Computed values

crystal  space group  case  functional  remark  result
4H-carborundum  -  Ag_C, Wyckoff 2b site, 4-fold coordinated by Si, mean neighbour distance 1.88 Å  DFT-r2SCAN  the spin is unsure; this charge state isn't settled  local moment on the Ag atom (charge +2, in its PAW sphere) 0.12 μB
gaseous MoH2F3⁻  -  triplet, anion of: trifluorodihydridomolybdenum  r2SCAN-D4//ωB97X-D3(BJ)  the singlet is spin-contaminated, so the true gap may differ much  electronic energy of the singlet relative to the triplet 0.16 eV
alpha-quartz silicon(IV) oxide  P3₂21  Vac_Si-Hᵢ complex, charge 0, spin 1/2, about C1 symmetry, nucleus: O with 1 O at 1.33 Å and 1 Si at 1.71 Å, part of the defect, 1.33 Å from the atom with the most spin  DD-PBE0 on HSE06 geometries  -  isotropic ¹⁷O hyperfine coupling a -33.5 MHz; axial ¹⁷O hyperfine coupling b (A∥ = a + 2b) -45.7 MHz; quadrupole coupling eQVzz/h of ¹⁷O -13.5 MHz; net spin on the atom (in its Voronoi cell) 0.226 electrons
free pair of neutral zinc and iridium atoms  -  zero of energy at infinitely separated atoms, lowest electronic state obtained  scalar-relativistic PBE0  not checked against measurements  interaction energy (0.35 Å apart) 8040.7 eV; interaction energy (0.4 Å apart) 5455.9 eV; interaction energy (0.45 Å apart) 3834.9 eV; interaction energy (0.5 Å apart) 2757.5 eV; interaction energy (0.6 Å apart) 1451.0 eV; interaction energy (0.7 Å apart) 790.0 eV
GaMe3 adsorbed on amorphous InGaZnO4 with 6.9 OH per nm²  -  non-dissociative adsorption, θ = 0.86 nm⁻²  rev-vdW-DF2//r2SCAN+rVV10  not checked against measurements; one small patch, and a learned potential made the glass; the surface is metastable, as it has a lower form; at best metastable, as a reacted form is lower in r2SCAN+rVV10  adsorption energy (negative if bound) -1.05 eV
second transition state in the aqueous cleavage of the Ti-N bond of Ti(OOH)(OH)2-NHTi(OH)3 (a cluster model of titanium nitride in peroxide) by HF2⁻  -  3 further explicit waters, etchant at 1 mol/L, a path on which the metal first binds the new group; at this point: Ti-F forms  B3LYP-D4/C-PCM  -  Ti-N distance (bond to the leaving group) 2.213 Å; magnitude of the imaginary frequency 61 cm-1; Ti-F distance (forming bond) 2.990 Å; angle between the forming bond and the bond to the leaving group 90 degrees
fcc Au bicrystal boundary of Σ3 asymmetric tilt type, (55-1)∥(117), tilt axis [1-10]  -  -  LAK + Landauer transport  the same calculation in r2SCAN missed its lab check  specific resistance 0.162 fΩ m²; mean electron reflection probability (incident from the (55-1) grain) 13.8 %; mean electron reflection probability (incident from the (117) grain) 11.3 %; Landauer conductance per area 0.7767 ×10¹⁵ S/m²
aqueous-phase reaction of HF₂⁻ with GeF₃-GeH₃ (Ge cluster model) that breaks the Ge-Ge bond  -  explicit solvation by 3 further H2O, 1 mol dm⁻³ etchant, by an associative mechanism  LC-ωPBE-D3(BJ)/SMD//B3LYP-D4  this method missed its lab check  Gibbs energy of the fourth transition state relative to the separated reactants (2 H transfers, 25 °C) 137.9 kJ/mol; Gibbs energy of the product complex relative to the separated reactants (25 °C) -3.8 kJ/mol
HN(CH₃)₂* → N(CH₃)₂* + H* on Al/Sc-terminated Al₃Sc(111)  -  -  r2SCAN+rVV10//rev-vdW-DF2  the same calculation in rev-vdW-DF2 missed its lab check  activation barrier from the adsorbed reactant 1.19 eV; energy of the transition state relative to the gas-phase reactant -0.04 eV
zircon-type hafnium(IV) silicate  -  N_O, Cs-symmetric defect, net charge 0  HSE06 at r2SCAN's lattice  -  bond length N-Si (at the defect) 1.710 Å
rutile germanium oxide  P4₂/mnm  N_O-Hᵢ complex, charge +1, spin 1/2, about Cs symmetry, nucleus: O with 3 Ge at 1.88 to 1.91 Å, 2.68 Å from the atom with the most spin, mean of 2 alike  DD-PBE0 on HSE06 geometries  -  isotropic ¹⁷O hyperfine coupling a -1.64 MHz; axial ¹⁷O hyperfine coupling b (A∥ = a + 2b) -2.48 MHz; quadrupole coupling eQVzz/h of ¹⁷O 7.71 MHz; net spin on the atom (in its Voronoi cell) 0.011 electrons
gas-phase dissociative ionization e⁻ + AlMe(OEt) → Al(OEt) + CH3⁺ + 2 e⁻  -  -  r2SCAN-D4//ωB97X-D3(BJ)  not checked against measurements  thermochemical threshold energy at 0 K 11.63 eV
substitutional zirconium at the Hf site in the 180° polarization domain wall lying on (010) in Pca2_1 HfO₂  -  with the tetragonal pattern kept and the polar layers in register, at +1% biaxial strain across the polar axis, charge 0, defect at (0, 0, 0) of the non-polar parent's cell, one defect per 53 Å² of wall, wall moving with oxygen staying in its cation tetrahedron  r2SCAN on r2SCAN+rVV10 geometries  not checked against measurements  barrier for the wall to step through the defect (easier direction) 0.276 eV; barrier for the wall to step through the defect (harder direction) 0.301 eV; highest overall climb for the wall to pass the defect (easier direction) 0.354 eV; highest overall climb for the wall to pass the defect (harder direction) 0.356 eV; barrier for the same area of wall without the defect 0.330 eV
bare Co(0001)  -  ordered monolayer of the sulfonic acid C18H38O3S (R-SO3H → RSO3* + ½ H2, R = octadecyl), 3.81 molecules per nm², 1 per cell  optB88-vdW on rev-vdW-DF2 geometries  not checked against measurements; noisy by about 0.05 eV  work function of the uncoated surface 5.24 eV
amorphous indium gallium zinc oxide with an atomic ratio of In:Ga:Zn = 2:2:1  -  O atom (bonded to 2 In and 1 Ga; 3.35 Å from the defect) at interstitial H (charge +1; as a hydroxyl; nearest metals Ga at 2.3 Å, Ga at 2.4 Å, Ga at 2.6 Å, Zn at 2.7 Å and In at 2.7 Å)  DFT-r2SCAN  such values missed their lab check; a learned potential made the glass  quadrupole coupling C_Q of ¹⁷O 4.73 MHz; field-gradient asymmetry η 0.31
InF3(01-12)  -  reaction In* + F* + HNMe2(g) → In(NMe2)* + HF(g) at a top In atom (originally bonded to 6 F), 1.17 nm² cell  r2SCAN+rVV10  not checked against measurements  reaction energy of the ligand's uptake 0.28 eV
trisilicon tetranitride  P6₃/m  β-Si₃N₄ type, [10-10] tension, other stress components relaxed  DFT-r2SCAN  -  true tensile stress (at 22.5% tensile strain) 60.6 GPa
CH₂C(ads) on Ru(0001)  -  -  rev-vdW-DF2  -  net Bader charge on the adsorbate -0.52 e; work function change on adsorption (one adsorbate per 1.02 nm²) -0.21 eV; highest harmonic wavenumber of the adsorbate 3069 cm-1
corundum (aluminium oxide)  -  Sb_Al, charge-neutral  DFT-HSE06  -  on-site force constant of Sb (softest direction) 17.1 eV/Å²; on-site force constant of Sb (intermediate direction) 23.8 eV/Å²; on-site force constant of Sb (stiffest direction) 23.8 eV/Å²
bare RuAl(110)  -  Ru atom (bonded to 7 C, and to 2 Al and 2 Ru of the surface) of intact adsorbed Ru(EtCp)2, coverage 1.00 per nm²  PBEsol ΔSCF on r2SCAN+rVV10 geometries  its lab check passed, but had no case like this; partly dissociated, with a bond stretched by over 18%; its calibration, in a metal, may not carry over; at best metastable, as a reacted form is lower; less sure for a transition metal in a compound  core-level Ru 3d5/2 binding energy (from the Fermi level, calibrated to one measured line) 279.64 eV
gas-phase ion-pair formation e⁻ + Si(SiMe3)Cl3 → Si(SiMe3)Cl2⁺ + Cl⁻ + e⁻  -  -  r2SCAN-D4//ωB97X-D3(BJ)  not checked against measurements  thermochemical threshold energy at 0 K 7.77 eV
gas-phase dissociative ionization e⁻ + SiH3(OEt) → SiH2(OEt)⁺ + H + 2 e⁻  -  -  r2SCAN-D4//ωB97X-D3(BJ)  not checked against measurements  thermochemical threshold energy at 0 K 10.76 eV
rearranged form of bare C54-TiSi2(001), after adsorbing 15.3 Cl per nm²  -  reaction HCl(g) → Cl(surface) + 1/2 H2(g), cell area 1.57 nm²  rev-vdW-DF2//r2SCAN+rVV10  not checked against measurements; a rebuilt layer, which a real surface needn't reach  mean reaction energy (from zero up to this coverage) -1.08 eV
bare W(110) slab  -  reaction HfCl4 → HfCl3* + Cl* at a full inhibitor layer of hexanethiol (bound by HexSH → C6H13S* + ½ H2; 6.1 per nm²), less one molecule per cell,, supercell area of 1.48 nm²  rev-vdW-DF2//r2SCAN+rVV10  not checked against measurements; from a constrained structure, not a true saddle; the inhibitors move aside, over an unknown barrier; the reference layer relaxed to a lower form; the top may be a constrained point on the way into the layer  transition-state energy (relative to the separated reactants) 1.29 eV; shift of the transition-state energy by the inhibitor (inhibited less uninhibited surface, each at its best site) 3.90 eV
ordered Sc₀.₁₂₅Al₀.₈₇₅N  Cm  La_Sc, chemically ordered alloy  DD-RSH-CAM  less sure for a partly filled d or f shell  transition level above valence band (+1/0) 1.52 eV; transition level below conduction band (+1/0) 4.49 eV
hydroxylated (0001) slab of hexagonal La₂O₃ bearing 10.0 OH per square nanometer of surface  -  reaction O-H* + SiMe3(NMe2) → O-SiMe3* + HNMe2 (first ligand exchange), surface supercell of 1.20 nm²  r2SCAN+rVV10  -  H-N distance at the transition state (a bond that the reaction forms) 1.60 Å; Si-O distance at the transition state (a bond that the reaction forms) 1.77 Å; O-H distance at the transition state (a bond that the reaction breaks) 1.03 Å; Si-N distance at the transition state (a bond that the reaction breaks) 2.09 Å; lower bound on the transition state's imaginary frequency 74 cm-1
non-crystalline In-Zn oxide of metal composition In:Zn = 5:1  -  O atom (neighbours In at 2.09 Å (which has 5 O), In at 2.17 Å (6 O), In at 2.22 Å (5 O); 3.27 Å from the defect) at an O vacancy (charge +1; the missing O was bonded to 3 In; nearest metals In at 2.3 Å, In at 2.4 Å, In at 2.8 Å, In at 3.0 Å and In at 3.2 Å)  DFT-r2SCAN  a learned potential made the glass; it may ionize in a larger cell; this form is never the stable one in HSE06  net s spin on the atom (in its PAW sphere) 0.006 electrons; net p spin on the atom (in its PAW sphere) 0.047 electrons
AlN(10-10) with NH₂ on every surface Al and H on every surface N, one per atom  -  reaction N-H* + MgCp2 → N-Mg(C5H5)* + CpH (first ligand exchange), surface supercell of 0.93 nm²  r2SCAN+rVV10  this method missed its lab check on barriers; a higher saddle may lie on the way  activation barrier (from the adsorbed state) 1.00 eV; transition-state energy (relative to the separated reactants) -0.11 eV; reverse barrier (from the adsorbed products) 0.13 eV; overall barrier (largest rise from any state to a later one, desorption included) 1.32 eV
reaction [Hf(OH)₂(H₂O)₆]²⁺ + C₆H₈O₇ ⇌ [Hf(C₆H₆O₇)(H₂O)₅]²⁺ + 3 H₂O in aqueous solution  -  ligand, in any protonation state: citrate  PBE0-D3(BJ)/SMD//B3LYP-D4 with 12 explicit outer waters  not checked against measurements, and ωB97M-V/SMD's mean absolute error on binding constants is 1.8 log units  log10 of the equilibrium constant at 25 °C 12.3
non-crystalline Ga-Zn oxide of metal composition Ga:Zn = 1:1  -  Zn atom (bonded to 4 O; to 5 O without the defect; 3.64 Å from the defect) at an O vacancy (charge +2; the missing O was bonded to 1 Ga and 3 Zn; nearest metals Zn at 2.0 Å, Zn at 2.3 Å, Zn at 2.5 Å, Ga at 3.2 Å and Ga at 3.2 Å)  HSE06 on r2SCAN geometries  such values missed their lab check; a learned potential made the glass; includes a lasting rearrangement of the glass  quadrupole coupling C_Q of ⁶⁷Zn 21.5 MHz
YPd₂Si₂  I4/mmm  -  DFT-r2SCAN  not checked against measurements  Fermi surface area summed over both spins 27.2 Å⁻²; mean Fermi velocity 7.11 ×10⁵ m/s; density of states at the Fermi level 0.419 states/(eV atom)
molybdenum  Im-3m  Ti solute substituting for Mo at the 71° mixed dislocation with Burgers vector 1/2⟨111⟩, Burgers vector b = 1/2⟨111⟩, ξ = ⟨111⟩, glide on (110), linear defect density of 1 per 8.1 Å  DFT-PBEsol  the same calculation in r2SCAN missed its lab check in other metals; only the best place tried, as it's hardly bound or is repelled  binding energy to the dislocation (positive if they attract) 0.02 eV